Simulation summary

a-InZnO (In:Zn = 1:2), O atom (bonded to 2 In and 2 Zn; 2.30 Å from the defect) at an O vacancy holding two H (charge +2; as one H on metal and a hydroxyl; the missing O was bonded to 2 In and 2 Zn; nearest metals Zn at 1.9 Å, In at 2.4 Å, Zn at 2.7 Å, In at 2.7 Å and Zn at 3.1 Å) by DFT-r2SCAN (remark: not checked against measurements; a learned potential made the glass; without the cell's charged background, about 0.2 eV higher per unit of positive charge; with the core hole its sign may differ) => initial-state O 1s binding-energy shift (relative to its element's mean in the defect-free film) 0.58 eV, initial-state O 1s binding-energy shift (relative to the same atom without the defect) 0.26 eV
the reaction HI* → H* + I* on Mo(110) precovered with 1.8 CH2CHCHCH2 per nm², 1.12 nm² cell by r2SCAN+rVV10//rev-vdW-DF2 (remark: the same calculation in rev-vdW-DF2 missed its lab check on clean surfaces' barriers; the layer has a lower arrangement that the search missed; the clean surface was searched harder than the layer; the saddle is mainly another motion than the bond's breaking; the clean surface's value is doubtful) => energy of the transition state less that on the clean surface, both relative to the gas 0.21 eV
carbon (Fd-3m, cubic), Ag_C, charge -2, spin 1/2, about Cs symmetry, nucleus: C with 4 C at 1.52 to 1.55 Å, 5.34 Å from the atom with the most spin, mean of 2 alike by r2SCAN on HSE06 geometries (remark: in a test radical the isotropic part was over 25% off the all-electron value) => isotropic ¹³C hyperfine coupling a 22.0 MHz, axial ¹³C hyperfine coupling b (A∥ = a + 2b) 1.73 MHz
a-GaZnO (Ga:Zn = 5:1), H atom (of a hydroxyl; nearest O at 1.001 and 1.63 Å; its O has Ga at 1.86 Å (which has 4 O), Ga at 1.89 Å (4 O)) at an O vacancy holding two H (charge +2; as one H on metal and a hydroxyl; the missing O was bonded to 3 Ga; nearest metals Ga at 1.6 Å, Ga at 2.6 Å, Ga at 3.0 Å, Ga at 3.3 Å and Ga at 3.3 Å) by HSE06 on r2SCAN geometries (remark: such values missed their lab check, which had only other elements; a learned potential made the glass) => quadrupole coupling C_Q of ²H 0.194 MHz, field-gradient asymmetry η 0.06
hydroxylated bixbyite In2O3(111) with 3.4×10¹⁴ cm⁻² bridging OH groups, reaction OH* + H2S → SH* + H2O (surface group's replacement), surface cell area 1.78 nm² by r2SCAN+rVV10 (remark: the product isn't quite the equation's) => length of the new In-S bond in the product 2.73 Å
an extra Hf atom in amorphous Si3N4, charge +4, Fermi level at mid-gap, mean over cells' lowest sites by DFT-r2SCAN (remark: not checked against measurements; a learned potential made the glass; the guest binds to a flaw of the glass in some cells) => solution energy (against bulk Hf) 2.54 eV, solution energy (against a free Hf atom) -3.83 eV
h-boron nitride, V_B, M_tot = 1 μ_B at q = 0, M_tot = 2 μ_B at q = -1 by DFT-r2SCAN (remark: may be a broken-symmetry spin state; such values missed their lab check) => emission width at 0 K (electron capture at charge 0) 0.49 eV, emission width at 0 K (hole capture at charge -1) 0.48 eV
H-covered GaN(0001), reaction N2H4(g) + H* → N2H3* + H2(g) (exchange with a surface group; the molecule's H atom bonds to the surface group's H atom, and the rest of the molecule stays on the surface) at a surface Ga atom, H on three top atoms in four, 1.05 nm² cell by transition-state theory on RPBE//r2SCAN+rVV10 (remark: not checked against measurements) => log10 of the rate of crossing the barrier in s⁻¹ (from the gas at 1 Torr, per free site, 700 °C) -0.4, log10 of the rate of crossing the barrier in s⁻¹ (from the gas at 1 Torr, per free site, 900 °C) -0.1, log10 of the rate of crossing the barrier in s⁻¹ (from the gas at 1 Torr, per free site, 1100 °C) 0.2, log10 of the rate constant of crossing the barrier in s⁻¹ (from an intermediate, 700 °C) 6.3, log10 of the rate constant of crossing the barrier in s⁻¹ (from an intermediate, 900 °C) 7.5, log10 of the rate constant of crossing the barrier in s⁻¹ (from an intermediate, 1100 °C) 8.4
α-cristobalite SiO2(101) surface with 4.9 single silanols/nm², etch step (*NH)(*O)2SiF + HF(g) + H2O(g) → (*NH)(*O)SiF2 + *OH + H2O(g) (HF breaking the Si-O back bond, with H2O as the proton's relay; NH in place of one of the site's O neighbours), 1.63 nm² supercell by HSE06-D3(BJ)//r2SCAN+rVV10 with a ωB97M-V cluster correction (remark: r2SCAN+rVV10 missed its lab check on barriers) => activation barrier (from the adsorbed state) 1.35 eV, transition-state energy (relative to the separated reactants) 0.12 eV, reverse barrier (from the adsorbed products) 0.59 eV
S-doped 4H-SiC (P6₃mc, 3.0×10²¹ cm⁻³, 6.25% of C sites substituted), periodic supercell, dopant charge state q = 0, h site next to 4 Si, undoped r2SCAN cell parameters, site point group 3m, SOC not included by LAK on r2SCAN geometries (remark: not checked against measurements; the structure may be peculiar to so small a cell; another form is close in energy, and other methods may prefer it; the conduction band edge is ill-defined) => shift on doping of the fourth-lowest level into which the conduction band edge splits 0.345 eV, spectral weight of the fourth-lowest level into which the conduction band edge splits 25 %
reaction Co(tmeda)Cl2* → CoCl2* + tmeda* on Si-terminated CoSi2(111) precovered with 6.1 I per nm², 1.49 nm² cell, tmeda: tetramethylethylenediamine by rev-vdW-DF2 (remark: this method missed its lab check on clean surfaces' barriers; an adsorbed state may be short-lived; the layer rearranges into a higher form than its reference, and a lower one may exist; the search may have missed a lower arrangement of the layer; getting through the layer probably has a higher barrier) => activation barrier from the adsorbed reactant 0.22 eV
HfO2 (Pca21), La on Hf's site next to interstitial H, charge -1, spin 1/2, about C1 symmetry, nucleus: Hf with 7 O at 2.02 to 2.26 Å, 4.28 Å from the atom with the most spin by DFT-HSE06 (remark: this charge is never the stable one; the electron may be partly the host's own; the isotropic part lacks core polarization) => principal ¹⁷⁷Hf hyperfine value (smallest in size) 17.3 MHz, principal ¹⁷⁷Hf hyperfine value (middle in size) 17.6 MHz, principal ¹⁷⁷Hf hyperfine value (largest in size) 20.9 MHz
amorphous In-Ga-Zn oxide (In:Ga:Zn = 2:3:1), Ga atom (bonded to 5 O; 3.18 Å from the defect) at an O vacancy with one H 6.0 Å away (charge -1; as H on metal; the missing O was bonded to 1 In and 2 Ga; the metals nearest to the vacant site are In at 2.0 Å, Zn at 2.3 Å, Ga at 2.5 Å, Ga at 3.0 Å and In at 3.1 Å) by HSE06 on r2SCAN geometries (remark: such values missed their lab check; a learned potential made the glass; it may ionize in a larger cell; metals trap two of the electrons, and in HSE06 such forms are almost never as stable as charge +1; the sign means little, as η is near 1) => quadrupole coupling C_Q of ⁷¹Ga 17.6 MHz
Ni2Al3 (P-3m1), N at a vacancy of Ni near Ni on Al's site, replacing one 2d Al atom by DFT-r2SCAN (remark: another form has nearly the same energy) => relaxation volume (180-site supercell) -3.5 Å³, distance from the defect atom to the nearest Ni atom 1.81 Å, Bader charge of the N defect atom -2.04 e
Si(001)-(2×1):H surface (termination intact outside the sites involved), band of the bend of SiH bonded to three Si (the lower in wavenumber of 2 such; one mode per cell) at the reacting site after the step BH3(g) → BH2* + H* (at neighbouring atoms of two dimers in one row (bare Si and bare Si)), 2.4 nm² supercell by r2SCAN+rVV10 (remark: not checked against measurements; the product may have lower forms) => infrared intensity (per cell, field normal to the surface) 0.1 km/mol
cuprite (dicopper oxide), Ni_i, at the energy minimum of the migration path by DFT-HSE06 (remark: a rival form or path lies close; not checked against measurements) => lowest principal value of the elastic dipole (positive if it expands the crystal) (charge 0) 1.2 eV, middle principal value of the elastic dipole (positive if it expands the crystal) (charge 0) 3.9 eV, highest principal value of the elastic dipole (positive if it expands the crystal) (charge 0) 7.4 eV
the reaction RhO(MeCp)* → Rh(MeCp)* + O* on Rh(100) by harmonic transition-state theory on rev-vdW-DF2 (remark: this method missed its lab check on barriers; a ligand is bound by another atom than usual; an adsorbate's ring lies on the surface, and has nearly left its metal) => log10 of the backward rate constant in s⁻¹ (300 °C, per site at unit coverages) 7.8
H interstitial near the 4H-SiC(11-20)/nitrided SiO2 interface, bonded to 1 C + 1 Si at q = +1 and to 3 Si at q = -1, 4H-SiC, 3.7 Å from interface 1 by HISS (remark: one site in one model; the same calculation in HSE06 missed its lab check) => transition level above valence band of 4H-SiC (+1/-1) 2.22 eV
MoSi2 (I4/mmm), dissolved Hf, rich limits set by the pure elements or spontaneous vacancies, ignoring other compounds by RPBE on r2SCAN geometries (remark: the same calculation in r2SCAN missed its lab check; may not be converged with the cell's size; this route is in doubt) => equilibrium activation energy of diffusion by Mo vacancies, from its most stable site (Mo-rich) 9.28 eV, equilibrium activation energy of diffusion by Mo vacancies, from its most stable site (Si-rich) 7.79 eV
thermal ALD of Ir on Ir(100) from Ir(hfac)(CO)2, then O2, then H2, doses: 10 Pa for 2 s then 100 Pa for 10 s then 100 Pa for 10 s, with 5 s purges, hfac: hexafluoroacetylacetonate by a mean-field microkinetic model on optB88-vdW//rev-vdW-DF2 (worse than guessing on published processes) (remark: this model missed its lab check; the model has no sink for the precursor's carbon, so any that stays limits growth; self-limited growth; the cycles swing, perhaps falsely, and their mean is taken) => net Ir growth per cycle (200 °C) 1.6 atoms/nm²
ScAl (Pm-3m), Os migration by the vacancy mechanism, on Al's site, paired with a vacancy of Al by DFT-r2SCAN => Bader charge of Os (in the lowest state) -2.88 e, magnetic moment of Os (in the lowest state) 0 μB, relaxation volume (in the lowest state) -10.6 Å³, shortest Os-Sc distance (in the lowest state) 2.81 Å, shortest Os-Al distance (in the lowest state) 3.25 Å
P on Si's site with added H near the interface of HfO2/SiO2 on Si0.75Ge0.25(001) strained to Si, 2.1 Å into the Si0.75Ge0.25 from interface 1, the upper (001) face of Si0.75Ge0.25 against SiO2 by DFT-HSE06 (remark: one site in one model; includes a wider rearrangement of the stack; its depth differs with its charge; not checked against measurements) => binding energy (positive if bound) relative to a free H atom (charge +1 before and after) 1.68 eV
reaction Ni(tmeda)Cl2* → Ni(CH3N(CH2)CH2CH2N(CH3)CH3)Cl2* + H* on Ni/Si-terminated NiSi(111) precovered with 7.8 Ni per nm², 1.54 nm² cell, tmeda: tetramethylethylenediamine by RPBE//rev-vdW-DF2 (remark: an adsorbed state may be short-lived; it may split as it lands; may be bound too weakly, as this method favours another spin) => activation barrier from the adsorbed reactant 1.25 eV
initially bare Nb(110), after adsorbing 26.1 O per nm², removal of one surface atom as Nb(g), 0.92 nm² cell by r2SCAN+rVV10 (remark: not checked against measurements; a rebuilt layer, which a real surface needn't reach; an upper bound) => removal energy (at the easiest site found, with any ligands taken from the surface) 9.00 eV